First-principles data

2H-aluminum monophosphide(10-10) surface (slab thickness = 13.4 Å) was studied in HSE06@PBE, where its computed band gap equals 2.49 eV. Experiment gives bulk AlP (F-43m) a band gap of 2.45 eV (300 K). Within SCAN, ordered Ge0.25Si0.75 (R3, rhombohedral) is found to have a computed widest gap near the Fermi level of 0.641 eV and a computed gap between filled and empty levels of 0.641 eV. Fe1 Ni1(11-20) surface (P-6m2, hexagonal) (slab thickness = 7.4 Å) was studied in r2SCAN+rVV10, where its computed band gap equals 0.00 eV. Within PBE+D3(BJ), aluminum substituting for tellurium (Al_Te) (3-fold site) in Br2 O11 Te6 (Cmcm, orthorhombic) (substituted fraction x = 1/12) (remark: doubtful: the moment doesn't fit the electron count, so bands are partly filled on this k-mesh) is found to have a net spin moment of the cell of 0.557 μB and a largest spin moment on one atom of 0.061 μB. A sheet of WSTe (P-3m1) (3 layers) was studied in rev-vdW-DF2 (remark: doubtful), where its ionization potential equals 3.87 eV. Within r2SCAN, In1 Pd3(111) surface (Pm-3m, cubic) (slab thickness = 4.5 Å) is found to have a work function of 4.83 eV. wurtzite germanium carbide was studied in PBE, where its volume equals 12.2 Å³/atom. NaLiBaCa5N2 (Amm2) was studied in PBE+D3(BJ) (remark: doubtful: it includes the strain energy of another functional's geometry), where its energy of mixing from NaLiBa6N2 and NaLiCa6N2 in the P-6m2 structure equals 14.64 meV/atom. Within LDA, Ga substituting for C in Cs2PdC2 (P-3m1) (1 in 12) is found to have a computed widest gap near the Fermi level of 0.884 eV. Within PBE, Ba4Zr2TiNbO12 (I4/mmm) is found to have a density of 6.152 g/cm³, a mean distance to the nearest neighbour of 2.221 Å, a lattice constant a of 8.303 Å, a lattice constant c of 8.336 Å, a mean distance from Ti to its 6 nearest neighbours of 2.052 Å and a mean distance from Nb to its 6 nearest neighbours of 2.035 Å. ordered GeS0.2Se0.4Te0.4(010) surface (Cm, monoclinic) (slab thickness = 4.0 Å) was studied in HSEsol, where its electron affinity equals 3.54 eV. Within PBEsol, K (elemental potassium) (Im-3m, cubic) is found to have a density of 0.940 g/cm³. Experiment gives it a density of 0.87 g/cm³ (288 to 293 K). Within r2SCAN+rVV10, a freestanding sheet of Mo1 Se1 Te1 is found to have a computed band gap of 1.38 eV. Sn substituting for P in β-Li3PO4 (Pmn21) (1 in 4) was studied in PBE, where its lattice constant a equals 6.259 Å, its lattice constant b equals 5.414 Å, its lattice constant c equals 4.950 Å, its mean distance from the doped site to its 4 nearest neighbours equals 1.972 Å and its change in volume per atom equals 5.592 %. Within r2SCAN, AlB2-type vanadium diboride(11-20) surface (slab thickness = 4.5 Å) (remark: doubtful: it includes the strain energy of another functional's geometry) is found to have a surface energy of 3.41 J/m2. Within HSEsol, Sc2TiSiO7 (Cm) is found to have a computed band gap of 5.84 eV.